{"formula": "amorphous SiO2 surface with an OH density of 4.1 nm⁻²", "case": "reaction C5H13O2Si* + H2O → C5H14O3Si + H* at a full inhibitor layer of trimethoxy(propyl)silane (bound by Si(nPr)(OMe)3 + H* → SiC5H13O2* + CH4O; 2.8 per nm²), in-plane cell area 1.45 nm²", "xc": "r²SCAN+rVV10", "remark": "one patch of a glass that a learned potential made; the slab has a lower form", "length of the new H-O bond in the product [Å]": 0.96}